Computed values

[r2SCAN+rVV10] Rh(001)/Ni₂B(101) interface: work of separation = 4.63 J/m², work of adhesion (at most twice the metal's surface energy) = 4.63 J/m², contact angle = 60 degrees, spacing = 1.61 Å